crystal; space group; functional; remark; result
monoclinic W2HoLiO8; P2/c; HSE06; 4f levels left out; computed bandgap energy 5.08 eV
orthorhombic HfCaO3; Pnma; r2SCAN+rVV10; -; total magnetic moment per atom 0.00 μ_B/atom